Calculated properties

- diamond cubic Si [Fd-3m], Fe on Si's site, charge -1, spin 5/2, about Td symmetry, nucleus: Si with 4 Si at 2.35 to 2.36 Å, 5.94 Å from the atom with the most spin, mean of 12 alike: HSE06 hybrid DFT (remark: the isotropic part lacks core polarization) smallest-magnitude principal value of the ²⁹Si hyperfine tensor -2.60 MHz, median-magnitude eigenvalue of A(²⁹Si) -2.68 MHz, ²⁹Si A-tensor eigenvalue of greatest magnitude -4.10 MHz
- β-Si3N4 [P63/m, no. 176], vacancy–hydrogen complex (V_N–H_i), charge -3, spin 1/2, on the N site with 3 Si at a mean 1.74 Å, about Cs symmetry, nucleus: Si with 1 H at 1.57 Å, 3 N at 1.96 to 2.06 Å and 2 Si at 2.38 Å, with the most spin: HSE06 hybrid DFT (remark: the isotropic part lacks core polarization) smallest-magnitude principal value of the ²⁹Si hyperfine tensor -800 MHz, median-magnitude eigenvalue of A(²⁹Si) -809 MHz, ²⁹Si A-tensor eigenvalue of greatest magnitude -829 MHz